Calculated properties

Ti(CH3CH(CH3)O)4 adsorbed on Si-terminated C54-TiSi2(111) precovered with 4.4 I per nm², 1.82 nm² cell | rev-vdW-DF2 | longest C-C bond length in the adsorbate 1.53 angstrom | d_Ti–O of the adsorbed species 1.81 angstrom | d_C–O of the adsorbed species 1.42 angstrom
Zr(CH3C(CH2)CH3)Cl3 adsorbed on Al-terminated D023-ZrAl3(110) | rev-vdW-DF2 | longest C-C bond length in the adsorbate 1.56 angstrom | maximum Zr-Cl bond length within the adsorbate 2.56 angstrom